compound & theory & remark & top optical phonon [cm⁻¹] \\
\hline
B2 AuCd & SevenNet-l3i5 (machine-learned potential) & without LO-TO splitting & 98 \\